At the PET-OMat-S+D3(BJ) (machine-learned potential) level, wurtzite cadmium telluride (+1.5% [1-100] uniaxial strain, lateral dimensions fixed) shows a strain energy per atom of 1.394 meV atom⁻¹ and a uniaxial stress σ (positive in tension) of 0.850 GPa. At the PBEsol level, SnHfO4 (space group P-42_1m) (-3% axial strain in the [110] direction) shows a hole effective mass (harmonic mean over directions) of 1.697 m0, a strain energy per atom of 13.35 meV atom⁻¹ and a uniaxial stress σ (positive in tension) of -11.39 GPa.